{"formula": "Si(110):H with one Si–H bond per top-layer atom", "case": "reaction aniline → NHPh* + H* (by N-H scission, opening one of the surface's Si-Si bonds), 10 Pa gas pressure, 1.25 nm² cell", "xc": "transition-state theory on rev-vdW-DF2//r2SCAN+rVV10", "remark": "this method missed its lab check on sticking probabilities; the product can fall back, so it assumes a further step that takes 1 s", "log10 of the net rate per site in s⁻¹ at 150 °C, ignoring competing reactions": -12.9, "log10 of the net rate per site in s⁻¹ at 250 °C, ignoring competing reactions": -12.5, "log10 of the net rate per site in s⁻¹ at 350 °C, ignoring competing reactions": -12.6, "log10 of the net rate per site in s⁻¹ at 450 °C, ignoring competing reactions": -12.6}
{"formula": "the gas-phase reaction Ta(NEt)(OiPr)3 → Ta(NEt)(OH)(OiPr)2 + propene", "xc": "transition-state theory on r2SCAN-D4//PBE0-D3(BJ)", "remark": "not checked against measurements", "log10 k_uni (s⁻¹) in the high-pressure limit at 200 °C": -11.9, "log10 k_uni (s⁻¹) in the high-pressure limit at 300 °C": -7.4, "log10 k_uni (s⁻¹) in the high-pressure limit at 400 °C": -4.2}
{"formula": "HfO₂", "sg": "Pca2₁, no. 29", "case": "interstitial S (Sᵢ), ground-state configuration along the migration path", "xc": "HSE", "remark": "a rival form or path lies close; not checked against measurements", "Ω_rel for q = +2 with EF at the valence-band maximum [Å³]": 14.5, "V_rel (q = +2, EF = CBM) [Å³]": 17.3}
{"formula": "Al₂Cl₆ adsorption complex on clean Cu(111)", "case": "coverage 1.14 per nm², reacted: split into Al2Cl5 (on Cu) and Cl (on Cu), 2 Al-Cl bonds opened", "xc": "r2SCAN+rVV10", "remark": "this method missed its lab check; other products may be lower", "adsorption energy with surface reaction, referenced to the gas-phase molecule (exothermic negative) [eV]": -2.14}
{"formula": "interstitial Cl in amorphous In-Ga oxide (In:Ga = 1:2)", "case": "at a site where it rests at charge -1 as a chloride ion, with Cl bonded to Ga at 2.46 Å, Ga at 2.47 Å, In at 2.88 Å, Fermi level at the conduction band minimum, against ½Cl2", "xc": "DD-PBE0", "remark": "a learned potential made the glass; not checked against measurements; one site in one model; includes a lasting rearrangement of the glass", "formation energy in charge state -1 [eV]": -1.21}
{"formula": "InSb", "case": "As-for-In substitution (As_In)", "xc": "r2SCAN+rVV10 with HSE06 band edges", "remark": "a charge may not be stable; a lower state may be missing; this method missed its lab check", "highest stable charge state [e]": 2}
{"formula": "amorphous SiBCN containing 8 atomic percent hydrogen (modeled as Si28B24N54C8H10)", "case": "reaction B-N + H2 → B-H + H-N of one molecule with one B-N bond, scission of a representative 1.49 Å B–N bond, attacked B attached to 2 N and 1 C, leaving-group N to 1 B and 2 Si at 104° and 129° relative to the scissile bond", "xc": "PBE0-D3(BJ) on r2SCAN+rVV10 geometries", "remark": "not checked against measurements; the glass is a bond-switching model; this glass's gap and easiest reactions may be those of defects", "relative energy ΔE of the reactant complex (free gas + empty glass = 0) [eV]": -0.18}
{"formula": "a-InGaZnO₄ obtained at a quenching rate of 270 K ps⁻¹", "case": "O atom (neighbours Zn at 1.97 Å (which has 4 O), In at 2.18 Å (6 O), In at 2.21 Å (5 O), In at 2.27 Å (4 O); 2.56 Å from the defect) at an O vacancy holding one H (charge 0; as H on metal; the missing O was bonded to 2 In and 1 Ga; nearest metals In at 2.0 Å, Zn at 2.2 Å, Zn at 2.6 Å, Zn at 2.7 Å and Ga at 2.9 Å)", "xc": "HSE06 on r2SCAN geometries", "remark": "not checked against measurements; a learned potential made the glass; it may ionize in a larger cell", "isotropic hyperfine interaction constant of the ¹⁷O nucleus [MHz]": -146, "smallest-magnitude ¹⁷O A-tensor principal component [MHz]": -132, "¹⁷O hyperfine tensor eigenvalue of second-largest magnitude [MHz]": -132, "largest-magnitude ¹⁷O A-tensor principal component [MHz]": -175}
{"formula": "gaseous O3", "xc": "ωB97M-V//PBE0-D3(BJ)", "remark": "spin-contaminated", "ground-state multiplicity": 1}
{"formula": "the reaction Al(CH3)Br2* → Al(CH3)Br* + Br* on Mo(321)", "xc": "r2SCAN+rVV10//rev-vdW-DF2", "remark": "the same calculation in rev-vdW-DF2 missed its lab check; no saddle, as the path falls straight to the products; a reactant or product has no intact minimum; further bonds break past the saddle", "energy of the highest point on the proposed path relative to the gas-phase reactant [eV]": -3.57}
{"formula": "NiAl", "sg": "Pm3̄m, no. 221", "case": "vacancy-assisted W migration, Ni sublattice, paired with V_Ni, rich limits at the elemental references or the onset of spontaneous vacancy formation, other compounds not considered", "xc": "optB86b-vdW on r2SCAN geometries", "remark": "the same calculation in r2SCAN missed its lab check; an upper bound; diffusion in real samples may be far faster", "activation energy for diffusion including vacancy formation in the nickel-rich limit [eV]": 3.57, "activation energy for diffusion including vacancy formation in the aluminum-rich limit [eV]": 2.51}
{"formula": "non-crystalline In-Ga oxide of metal composition In:Ga = 3:1", "case": "In atom (bonded to 5 O; to 6 O without the defect; 3.89 Å from the defect) at an O vacancy holding one H (charge +1; as H on metal; the missing O was bonded to 3 In and 1 Ga; nearest metals In at 2.1 Å, In at 2.4 Å, In at 2.5 Å, Ga at 3.2 Å and Ga at 3.4 Å)", "xc": "LAK on r2SCAN geometries", "remark": "such values missed their lab check, which had only other elements; a learned potential made the glass; includes a lasting rearrangement of the glass", "quadrupole coupling constant C_Q of ¹¹⁵In [MHz]": -128}
{"formula": "e + Cl₂O → Cl + ClO+ + 2e (dissociative ionization, gas phase)", "xc": "r2SCAN-D4//ωB97X-D3(BJ)", "remark": "not checked against measurements", "thermochemical threshold at 0 K [eV]": 12.00}
{"formula": "Ta3N5", "sg": "Cmcm", "case": "interstitial Mo, with chemical potentials relative to the elements of -0.08 eV for Mo", "xc": "r2SCAN with HSE06 band edges", "remark": "a lower state may be missing; not checked against measurements", "charge-state +3 formation energy (EF at the VB maximum) [eV]": -3.39, "charge-state +2 formation energy (EF at the VB maximum) [eV]": -1.99, "charge-state +1 formation energy (EF at the VB maximum) [eV]": -0.09, "charge-state 0 formation energy (EF at the VB maximum) [eV]": 1.77}
{"formula": "Ti(0001) with a terrace F coverage of 3.4 nm⁻²", "case": "etch step *TiF3 + *F → TiF4(g) (the Ti is an adatom, and takes F from the terrace), simulation cell with a 1.19 nm² cross-section parallel to the surface", "xc": "r2SCAN+rVV10", "remark": "not checked against measurements; r2SCAN+rVV10's magnetism here may be an artefact", "ΔE_rxn (to separated products) [eV]": 4.24, "reaction energy to the adsorbed products, before desorption [eV]": 0.32, "energy to desorb the gaseous product [eV]": 3.91}
{"formula": "NH on Si-terminated tetragonal MoSi₂(112) at an initial Si adatom coverage of 16.9 × 10¹⁴ cm⁻²", "case": "1.24 nm² of surface per periodic cell", "xc": "rev-vdW-DF2", "remark": "this method missed its lab check on clean surfaces; the surface itself rearranges; the layer rearranges into a lower form than its reference", "formation energy ΔEf with respect to gaseous NH₃ and H₂ [eV]": -1.13, "adsorption energy relative to that on the clean surface (positive = destabilized) [eV]": -0.53}